| crystal | symmetry | case | theory | result | experiment |
|---|---|---|---|---|---|
| AlGa2Bi2N5 | No. 119 | in the In2Ga2AlN5 lattice | PBE | density of states at the Fermi level 0.241 states/eV per atom | - |
| BiNbLi2O6 | No. 148 | +0.75% biaxial strain parallel to (0001) | PBE | hole mass (harmonic mean over directions) 2.214 m_e; energy relative to the unstrained cell 0.636 meV/atom; mean in-plane stress, positive in tension 1.442 GPa | - |
| Al2Co2Ti3 | No. 12 | under biaxial strain of +1.5% in the (001) plane, other dimensions fixed | PBE | density of states within about 0.2 eV of the Fermi level 0.913 states/eV per atom | - |
| KF | No. 225 | - | HSE06@PBE | calculated band gap 8.4 eV | band gap = 10.8 eV (rock salt, mostly low-temperature values) |